Simulation summary

A sheet of Sr2TeBr2 (R-3m) (2 layers) was studied in HSE06+D3 (remark: doubtful: the cell may not be fully relaxed), where its computed direct gap E$_{g}$,dir equals 4.135 eV.

Within HSE06 hybrid DFT, the (11$\bar{2}$0) surface of RaCoO$_{6}$At (P312) (5.2 Å thin film) is found to have a computed direct gap E$_{g}$,dir of 2.529 eV.

IrPTe (Pca2$_{1}$) was studied in SCAN+rVV10, where its computed direct gap E$_{g}$,dir equals 1.682 eV.

Within HISS, the (100) surface of Cs$_{3}$AuGe$_{4}$ (Pmmn) (7.1 Å thin film) is found to have a computed direct gap E$_{g}$,dir of 1.241 eV.

Within vdW-DF-cx, the (100) surface of CsRbPdSe$_{2}$ (Imm2) (15.3 Å thin film) (remark: doubtful: the gap is so narrow that the bands may be crossed or inverted) is found to have a computed direct gap E$_{g}$,dir of 0.373 eV.

Within r2SCAN meta-GGA, zircon-type ScAsO$_{4}$ is found to have a computed direct gap E$_{g}$,dir of 4.542 eV.

Within r2SCAN meta-GGA, K$_{2}$ZrF$_{6}$ (C2/c) is found to have a computed direct gap E$_{g}$,dir of 6.449 eV.

Within r2SCAN meta-GGA, an atomically thin sheet of AlSe (P6$_{3}$mc) (4-layer stack) is found to have a computed direct gap E$_{g}$,dir of 2.776 eV.

Within rVV10, Cd$_{2}$SnBr$_{6}$ (C2/m) is found to have a computed direct gap E$_{g}$,dir of 2.446 eV.

Within HSE06 hybrid DFT, the (100) surface of Pb$_{4}$Se$_{3}$Te (P2$_{1}$/m) (10.1 Å thin film) (remark: doubtful: the cells may differ in a second way, such as a distortion that only some of them made, so their differences needn't come from the stated change) is found to have a computed direct gap E$_{g}$,dir of 1.611 eV.

The (100) surface of BaMgO$_{2}$ (P4/nmm) (5.9 Å thin film) was studied in HISS, where its computed direct gap E$_{g}$,dir equals 4.170 eV.

Within DFT-LDA, the (11$\bar{2}$0) surface of Ga$_{2}$NAs (R3m) (5.4 Å thin film) is found to have a computed direct gap E$_{g}$,dir of 0.561 eV.

Within HSE06 hybrid DFT, the (10$\bar{1}$0) surface of IrF$_{3}$ (R$\bar{3}$c) (5.7 Å thin film) is found to have a computed direct gap E$_{g}$,dir of 1.608 eV.

Within HSE06 hybrid DFT, the (100) surface of Sr$_{2}$ZnNAs (P2$_{1}$/m) (19.5 Å thin film) is found to have a computed direct gap E$_{g}$,dir of 1.103 eV.

Within DFT (PBEsol), the (100) surface of Ca$_{2}$HfO$_{4}$ (Pbam) (8.5 Å thin film) is found to have a computed direct gap E$_{g}$,dir of 2.464 eV.

Within r2SCAN meta-GGA, CsCNSe (Pnma) is found to have a computed direct gap E$_{g}$,dir of 4.320 eV.

The (010) surface of BaCaSn (Pnma) (7.9 Å thin film) was studied in HSE06 hybrid DFT, where its computed direct gap E$_{g}$,dir equals 0.364 eV.

The (100) surface of BaSbO$_{2}$Cl (Cmcm) (11.6 Å thin film) was studied in EV93, where its computed direct gap E$_{g}$,dir equals 1.679 eV.

Within mBEEF, the (010) surface of Fr2Zn2Te3 (C2/m) (4.5 Å film) (remark: doubtful: the cells may differ in a second way, such as a distortion that only some of them made, so their differences needn't come from the stated change) is found to have a computed direct gap E$_{g}$,dir of 2.437 eV.

The (110) surface of Cs$_{3}$BP$_{2}$ (C2/c) (19.8 Å thin film) was studied in r2SCAN meta-GGA, where its computed direct gap E$_{g}$,dir equals 1.749 eV.

Within HISS, the (010) surface of InGaS$_{2}$ (P2$_{1}$/m) (5.5 Å thin film) is found to have a computed direct gap E$_{g}$,dir of 2.491 eV.

The (100) surface of CdZn$_{2}$S$_{3}$ (Imm2) (3.9 Å thin film) was studied in HISS, where its computed direct gap E$_{g}$,dir equals 4.055 eV.

The (11$\bar{2}$0) surface of Hf$_{2}$CN$_{4}$ (P$\bar{3}$m1) (8.8 Å thin film) was studied in HISS+SOC, where its computed direct gap E$_{g}$,dir equals 3.621 eV.

Within HSE06+D3, an atomically thin sheet of Hf$_{4}$SnS$_{10}$ (C2/m) (thickness 1 layer) is found to have a computed direct gap E$_{g}$,dir of 2.265 eV.

The (010) surface of ZnTe (Pmmn) (13.2 Å thin film) was studied in HSE06 hybrid DFT, where its computed direct gap E$_{g}$,dir equals 2.429 eV. Experiment gives bulk ZnTe (F-43m) a band gap of 2.26 eV (298 K).

The (001) surface of Hf$_{2}$TiO$_{6}$ (P4$_{2}$/mnm) (4.7 Å thin film) was studied in GW (G0W0@r2SCAN), where its computed direct gap E$_{g}$,dir equals 3.875 eV.

Within HSE12s, the (100) surface of MgGaAs (C2) (3.7 Å thin film) is found to have a computed direct gap E$_{g}$,dir of 0.175 eV.

The (0001) surface of Mg$_{3}$BN$_{3}$ (P6$_{3}$/m) (6.7 Å thin film) was studied in sX-LDA, where its computed direct gap E$_{g}$,dir equals 2.668 eV.

AsSe$_{2}$ (C2/m) was studied in DFT-LDA, where its computed direct gap E$_{g}$,dir equals 0.615 eV.

The (11$\bar{2}$0) surface of Cs$_{5}$AuAs$_{2}$ (R$\bar{3}$m) (6.1 Å thin film) was studied in HSE12, where its computed direct gap E$_{g}$,dir equals 0.426 eV.

Within DFT (PBEsol), the (11$\bar{2}$0) surface of InAlAsSb (P3m1) (6.5 Å thin film) is found to have a computed direct gap E$_{g}$,dir of 0.560 eV.

Within DFT-LDA, the (001) surface of InAlSe$_{2}$ (C2/c) (12.3 Å thin film) is found to have a computed direct gap E$_{g}$,dir of 1.185 eV.